Computed values

crystal, symmetry, case, method, γ_surf [J/m^2]
tetragonal Hf2TaC3 (hafnium tantalum carbide), I4/mmm, "(001)-oriented surface, 6.8 Å slab", SevenNet-0 (machine-learned potential), 1.67